Computed values

Within r2SCAN+rVV10, the reaction C(CH3)3* → H* + CH2C(CH3)2(g) (β-hydride elimination; the group's β H atom goes to a surface As atom that is two bonds from its site) at the two atoms of one dimer (As-C(CH3)3 and bare As) on otherwise clean GaAs(001)-c(4×4)β (mid-block dimer, 1.28 nm² periodic cell) (remark: the saddle covers only part of the step) is found to have a d(H–As) at the TS (bond formed) of 1.78 Å, a transition-state interatomic distance of the C–H bond broken in the reaction of 1.43 Å, a TS bond length of the shorter of the two As–C bonds that are cleaved of 4.06 Å, a TS bond length of the longer of the two As–C bonds that are cleaved of 4.64 Å and a lower bound on the magnitude of the imaginary frequency at the transition state of 1048 1/cm.
Within r2SCAN+rVV10, the reaction Hf* + 4 F* + 2 THF(g) → Hf vacancy + HfF4(THF)2(g) at a top Hf atom (originally bonded to 6 F; already out on the surface, 6.3 Å from its lattice site) on fluorinated (-111) facet of m-HfO<sub>2</sub> carrying 18.3 F per square nanometre (reconstructed surface, 1.31 nm² cell) (remark: not checked against measurements; the surface has many rebuilt forms, and lower ones may exist; the surface is metastable, as it has a lower form) is found to have a total reaction energy per atom removed of 0.52 eV.
A C atom (bonded to 2 H and 2 C; C-C 1.52 Å) of intact adsorbed BuSH on adsorbate-free W(110) (coverage = 0.88/nm2) was studied in r2SCAN on r2SCAN+rVV10 geometries (remark: at best metastable, as a reacted form is lower), where its ground-state Bader charge of C equals 0.07 e.
One NO molecule in low-density SiO<sub>2</sub> glass (at rest in the lowest-energy site of one cell, centered 3.27 Å from the nearest atom of the pristine glass, shortest contact N–O 3.06 Å) was studied in r2SCAN+rVV10 (remark: the glass is a bond-switching model; the search can miss sites where the gas takes an electron or reacts), where its molecular Bader charge equals -0.01 e, its spin moment on the molecule normalized to the free-molecule value equals 0.99, its molecular bond distance d<sub>mol</sub> equals 1.165 Å, its maximum displacement d<sub>max</sub> of any glass atom equals 0.03 Å and its glass strain energy equals 0.00 eV.
A complex of a Mg-for-Sc substitution and an O monovacancy in cubic scandium sesquioxide (q = -1, Sc site (6 × O, 2.12 Å)) was studied in DFT (r2SCAN) (remark: leaves out electrons in basins with no nucleus), where its Bader atomic charge at a single O site (distance to defect centre: 3.3 Å) equals -1.40 e, its Bader atomic charge at a single O site (distance to defect centre: 3.4 Å) equals -1.39 e, its Bader atomic charge at a single Sc site (distance to defect centre: 3.5 Å) equals 2.06 e, its Bader atomic charge at a single O site (distance to defect centre: 3.5 Å) equals -1.40 e, its Bader atomic charge at a single Sc site (distance to defect centre: 4.0 Å) equals 2.06 e and its Bader atomic charge at a single Sc site (distance to defect centre: 4.1 Å) equals 2.06 e.
Within DD-PBE0 on HSE06 geometries, a complex of antisite C on the Si sublattice and a Ti-for-Si substitution in 4H-carborundum (P6<sub>3</sub>mc) (4H polytype, charge -1, spin 1/2, on the quasi-cubic site of Si and the quasi-cubic site of Si, about C1 symmetry, nucleus: Si with 4 C at 1.83 to 1.90 Å, 3.15 Å from the atom with the most spin) is found to have a site spin magnetisation (Voronoi-cell integration) of 0.010 electrons.
A vanadium-for-Si substitution in sinoite (disilicon dinitride oxide) (charge 0, spin 1/2, about C1 symmetry, nucleus: Si with 1 O at 1.62 Å and 3 N at 1.72 Å, 3.03 Å from the atom with the most spin, mean of 2 alike) was studied in PBEsol on HSE06 geometries, where its site spin magnetisation (Voronoi-cell integration) equals 0.010 electrons.
O_i point defect near the interface of a-Al<sub>2</sub>O<sub>3</sub> on a-InGaZnO<sub>4</sub> (interface 2, 1.5 Å into a-InGaZnO<sub>4</sub>, bonds to 1 Al + 1 O (q = 0) and to 1 Al + 2 In (q = -2)) was studied in DFT (r2SCAN) (remark: one site in one model; shallow levels aren't counted; includes a wider rearrangement of the stack), where its stable defect charge at E<sub>F</sub> − E<sub>V</sub> = 0, with E<sub>V</sub> that of a-InGaZnO<sub>4</sub> equals 0.00 e and its stable defect charge for the Fermi level at the bottom of the conduction band of amorphous InGaZnO<sub>4</sub> equals -2 e.
Within transition-state theory on RPBE with r2SCAN+rVV10's prefactor, one Mn adatom on strained Ru(0001) (ε<sub>xx</sub> = ε<sub>yy</sub> = +1.5%) (remark: not checked against measurements) is found to have a k<sub>hop</sub> per path along the easiest direction (T = 25 °C) of 2.7e+09 s⁻¹, a k<sub>hop</sub> per path along the easiest direction (T = 100 °C) of 1e+10 s⁻¹ and a k<sub>hop</sub> per path along the easiest direction (T = 250 °C) of 4.9e+10 s⁻¹.
perovskite SrZrO3 with 1 Mg for Zr and 1 W for Zr in 8 formula units (lowest arrangement found, stress-free, space group P-1, pseudocubic axes a ≤ b ≤ c) was studied in PBEsol on r2SCAN+rVV10 geometries (remark: not checked against measurements), where its average a-axis dynamical effective charge of oxygen equals -2.74 e, its average Born dynamical charge of O along b equals -2.75 e and its mean cc component of the Born effective charge tensor of O equals -2.71 e.
Ga on In's site next to Mg on In's site in bixbyite In2O3 (Ia-3) (charge 0, spin 1/2, on the In site with 6 O at a mean 2.18 Å and the In site with 6 O at a mean 2.19 Å, about C1 symmetry, nucleus: O with 1 Mg at 2.09 Å and 3 In at 2.18 to 2.29 Å, 2.58 Å from the atom with the most spin) was studied in hybrid DFT (HSE06) (remark: a lower, rearranged state exists), where its ¹⁷O A<sub>iso</sub> equals -26.5 MHz, its ¹⁷O anisotropic HFCC A<sub>aniso</sub> (A∥ = A<sub>iso</sub> + 2A_aniso) equals -23.9 MHz, its ¹⁷O quadrupole coupling constant equals 1.66 MHz, its EFG asymmetry (V<sub>xx</sub> − V<sub>yy</sub>)/V<sub>zz</sub> equals 0.74, its site spin magnetisation (Voronoi-cell integration) equals 0.142 electrons and its integrated s spin density inside the atomic PAW sphere equals 0.004 electrons.
Fluorine atoms randomly occupying silicon lattice sites in nickel monosilicide (NiSi) (Pnma) (c = 12.0/100 per lattice site, or 24% relative to Si sites only) was studied in DFT-PBEsol (remark: the lattice partly rebuilt itself on relaxing; a cell changed shape, which a film might not allow; not fully relaxed), where its rms displacement u<sub>rms</sub> of atoms from their lattice sites equals 0.38 Å and its largest principal lattice strain in any cell vs. the perfect crystal at the same volume (±2 points) equals 7.3 %.
Within HISS, a Si dangling bond (backed by three Si, a centre of the Pb family) with added Cl near the interface of SiO<sub>2</sub> on a Si(110) substrate (located in Si, interface 2 at a distance of 0.8 Å) (remark: one site in one model; the site was built around H, so may be tight; a lower structure may be missing; not checked against measurements) is found to have a passivation reaction energy ΔE<sub>r</sub> (products minus reactants, Cl<sub>2</sub> molecules as the atom reservoir, E<sub>F</sub> at mid-gap of Si) of -1.79 eV and an energy change on passivation by HCl, giving off 1/2 H<sub>2</sub>, with the Fermi level at the centre of the silicon band gap (negative if energy is released) of -0.77 eV.
the C vacancy (V_C) near the SiO<sub>2</sub>/4H-SiC(1-100) interface (4H-SiC side of interface 2, depth 3.8 Å, site with 4 Si neighbors) was studied in hybrid DFT (HSE06) (remark: one site in one model), where its total spin magnetisation in charge state +1 equals 1 μ_B, its d<sub>min</sub>(Si–Si) across the vacancy, q = +1 equals 3.03 Å and its Hirshfeld spin on the main spin-bearing atom, Si, q = +1 equals 0.24 μ_B.
gaseous Pt(vtms)(CO)2⁺ (doublet, cation of: dicarbonyl(vinyltrimethylsilane)platinum) was studied in ωB97X-D3(BJ), where its min. Pt-C distance (centre to ligand) equals 1.955 Å, its longest Pt(center)–C(ligand) distance equals 2.233 Å, its carbon–platinum–carbon angle equals 98 degrees, its smallest C-Pt-vtms angle equals 107 degrees and its largest C-Pt-vtms angle equals 154 degrees.
Within HSE06+D3(BJ)//r2SCAN+rVV10, a single Al adatom on a MoTe<sub>2</sub> monolayer (remark: the same calculation in r2SCAN+rVV10 missed its lab check on metal adatoms; D3's coefficients switch near this geometry) is found to have an adsorption energy referenced to the isolated gas-phase atom (negative if bound) of -1.829 eV.
Within rev-vdW-DF2, cleavage of SiCl<sub>4</sub>* into SiCl<sub>3</sub>* + Cl* on a Mo<sub>3</sub>Si(110) slab terminated by Si and pre-covered by 3.7 PF<sub>3</sub> per nm² (simulation cell of 1.35 nm² in the surface plane) (remark: this method missed its lab check on clean surfaces' barriers; a lower path may have been missed; DFT didn't follow the whole path) is found to have a transition-state energy relative to the adsorbed reactant of 0.83 eV and an energy of the activated complex relative to the reactant in the gas phase of 0.32 eV.
Helium trapped by the tungsten vacancy in tungsten silicide (WSi<sub>2</sub>) (I4/mmm) (He coordinated by 10 Si and 4 W, vacancy formation energy included, He referenced to He gas and removed W to elemental W) was studied in RPBE on rescaled r2SCAN geometries (remark: not checked against measurements; vacancy energies converge slowly with the cell's size in this crystal), where its dissolution energy neglecting zero-point vibrations equals 4.29 eV and its ΔE<sub>sol</sub> (with r2SCAN ZPE correction) equals 4.40 eV.
One Ne atom in vitreous SnO<sub>2</sub> (site of lowest insertion energy in one supercell, nearest atom of the unperturbed glass 1.49 Å from its center, tightest contact Ne–O 2.38 Å) was studied in rev-vdW-DF2 on r2SCAN+rVV10 geometries (remark: not checked against measurements; a learned potential made the glass; bonds of the glass change), where its E(host + dissolved gas) − E(host) − E(free gas) equals 0.94 eV.
A surface Hf atom (bonded to 6 O, and to F of the adsorbate; 1.1 Å below the adsorbate-free surface's top heavy atom) beside intact adsorbed ClF3 on pristine monoclinic HfO<sub>2</sub>(-111) (coverage = 0.76/nm2) was studied in PBEsol ΔSCF on r2SCAN+rVV10 geometries (remark: its lab check passed, but had no case like this; its calibration, in a metal, may not carry over; at best metastable, as a reacted form is lower; less sure for a transition metal in a compound), where its Hf 4f7/2 BE (vs. E<sub>vac</sub> of the adsorbate-free surface, one-point calibration to experiment) equals 21.50 eV.
Within rev-vdW-DF2, adsorbed CH<sub>3</sub>Cl on the Al/Cu-terminated (001) facet of the η2 phase of CuAl (lattice parameters a > c > b) (remark: this method missed its lab check on binding energies) is found to have an adsorption Gibbs free energy ΔG<sub>ads</sub>(T, p) at T = 200 °C and p = 10 Pa, harmonic approximation of 0.62 eV, an adsorption Gibbs free energy ΔG<sub>ads</sub>(T, p) at T = 300 °C and p = 10 Pa, harmonic approximation of 0.83 eV and an adsorption Gibbs free energy ΔG<sub>ads</sub>(T, p) at T = 400 °C and p = 10 Pa, harmonic approximation of 1.03 eV.
Within ωB97M-V//r2SCAN+rVV10, the ligand transfer F* + TiCl4 → Cl* + TiFCl3, which hands Cl to a top Zr atom (originally bonded to 6 F) on beta-ZrF<sub>4</sub> (-111) (lateral cell area of 1.80 nm²) (remark: r2SCAN+rVV10 missed its lab check on barriers; a higher saddle may lie on the way) is found to have an E<sub>a</sub> from the adsorbed state of 0.27 eV, an E<sub>TS</sub> − E<sub>separated</sub> reactants of -0.27 eV, an activation energy of the reverse reaction, measured from the adsorbed products of 0.40 eV and an E<sub>a</sub>,overall (largest rise from any state to a later one, incl. desorption) of 0.73 eV.
The removal of one surface atom as Ti(g) on rearranged bare C54-TiSi<sub>2</sub>(001) carrying 0.6 adsorbed N per nm² (lateral cell area of 1.57 nm²) was studied in r2SCAN+rVV10 (remark: not checked against measurements; a rebuilt layer, which a real surface needn't reach; an upper bound), where its removal energy at the easiest site found, with any ligands taken from the surface equals 6.75 eV.
CCHCHCCCHCHC adsorbed on the Pt (111) facet was studied in r2SCAN+rVV10//rev-vdW-DF2 (remark: the same calculation in rev-vdW-DF2 missed its lab check), where its ΔE<sub>form</sub> (ref. CH<sub>4</sub>(g) and H<sub>2</sub>(g)) equals 9.67 eV.
A Gd-for-Pb substitution in rock-salt lead monoselenide was studied in DD-RSH-CAM + a hydrogenic model with r2SCAN's band mass (remark: spin-orbit coupling matters here, and is left out; this method missed its lab check; 4f levels left out), where its trap level E<sub>t</sub> − E<sub>v</sub> (+/0) equals 0.54 eV and its trap depth E<sub>c</sub> − E<sub>t</sub> (+/0) equals 0.00 eV.
a Ga vacancy near the interface of pseudomorphic Al0.5Ga0.5N on GaN(0001) (6.2 Å into the GaN from interface 1, the Ga face, (0001), of GaN against Al0.5Ga0.5N, at a site bonded to 4 N) was studied in TASK (remark: one site in one model; a broken-symmetry spin state; the same calculation in HSE06 missed its lab check), where its U_eff = E(q+1) + E(q−1) − 2E(q) at q = 0 equals 0.81 eV.
Within DFT (r2SCAN), a Cr-for-Al substitution in YAG (yttrium aluminium garnet) (Wyckoff 16a site, 6-fold coordinated by O, mean neighbour distance 1.92 Å) is found to have a Bader charge of the Cr atom in charge state +3 of 2.33 e, a Bader charge of the Cr atom in charge state +2 of 2.26 e, a Bader charge of the Cr atom in charge state +1 of 2.14 e, a Bader charge of the Cr atom in charge state 0 of 1.88 e and a Bader charge of the Cr atom in charge state -1 of 1.53 e.
the reaction MoF<sub>5</sub>* + H* → MoF<sub>4</sub>* + HF* on Si-terminated Mo<sub>5</sub>Si<sub>3</sub>(110) was studied in harmonic transition-state theory on rev-vdW-DF2 (remark: this method missed its lab check on barriers; a much lower path may exist), where its log10(k<sub>f</sub>/s⁻¹) at 200 °C, per site at unit coverages equals -10.4, its log10(k<sub>f</sub>/s⁻¹) at 300 °C, per site at unit coverages equals -6.2, its log10(k<sub>f</sub>/s⁻¹) at 400 °C, per site at unit coverages equals -3.3 and its log10(k<sub>rev</sub>/s⁻¹) at 300 °C, per site at unit coverages equals 3.2.
the aqueous conversion of [CeF2(OH)(H2O)4]⁺ (capped trigonal prismatic, singlet) to [CeF2(OH)(H2O)3]⁺ (octahedral, singlet) (water gained or lost referenced to the liquid) was studied in ωB97M-V/SMD//B3LYP-D4 with 12 explicit outer waters and a learned potential's vibrations (remark: not checked against measurements; unsure by about 10 kJ/mol), where its standard-state Gibbs free energy change (25 °C) equals 16.0 kJ mol⁻¹.
Within HSE06 on r2SCAN geometries, an O atom (bonded to 2 Ga and 1 Zn; 3.40 Å from the defect) at interstitial H (charge -1; as a hydroxyl; nearest metals Ga at 2.4 Å, Zn at 2.6 Å, In at 3.0 Å, Ga at 3.1 Å and Ga at 3.5 Å) in amorphous In-Ga-Zn-O (In:Ga:Zn = 1:2:1) (remark: such values missed their lab check; a learned potential made the glass; it may ionize in a larger cell; metals trap two of the electrons, and in HSE06 such forms are almost never as stable as charge +1; the sign means little, as η is near 1) is found to have a ¹⁷O NMR quadrupolar coupling parameter C_Q of -5.35 MHz.
interstitial C at the coincidence interface of Al3Sc(111) with N-terminated WC-type TaN(0001) (one solute atom per 0.87 nm², matched at 1:4 surface cells, rotated by 0°, TaN strained by -1.6% and -1.6%) was studied in RPBE (remark: not checked against measurements; an idealized interface, with no sites tried inside the TaN), where its lowest segregation energy relative to an interstitial site in bulk Al<sub>3</sub>Sc (negative = favored) equals -0.08 eV.
An O atom (neighbours Ga at 1.83 Å (which has 4 O), Zn at 2.04 Å (4 O), Zn at 2.08 Å (4 O), Zn at 2.23 Å (5 O); 3.88 Å from the defect) at an O vacancy (charge +2; the missing O was bonded to 4 Zn; nearest metals Zn at 1.6 Å, Zn at 1.9 Å, Zn at 2.2 Å, Zn at 2.5 Å and Zn at 3.1 Å) in amorphous Ga-Zn-O with Ga:Zn = 1:5 was studied in DFT (r2SCAN) (remark: such values missed their lab check; a learned potential made the glass; includes a lasting rearrangement of the glass; the sign means little, as η is near 1), where its ¹⁷O NMR quadrupolar coupling parameter C_Q equals 2.80 MHz and its electric-field-gradient (EFG) asymmetry η equals 0.94.